HSE06-D3(BJ)//r²SCAN+rVV10 run on hydroxylated wz-ZnO(0001) with 5.6 bridging OH per nm², reaction O-InMe(dmp)* + H2O → O-In(OH)(dmp)* + CH4 (co-reactant's ligand exchange; following O-H* + InMe2(dmp) → O-InMe(dmp)* + CH4; the grafted In is bonded to one O and one OH of the surface; dmp = 3-dimethylaminopropyl), 1.08 nm² surface cell (remark: not checked against measurements; other bonds change too; the polar slab has an unscreened field; the reference surface relaxed to a lower form) finished: reaction energy from separated reactants to separated products = -0.47 eV, reaction energy ΔE, separated reactants → adsorbed products (before desorption) = -0.52 eV, desorption energy E_des (gaseous product) = 0.05 eV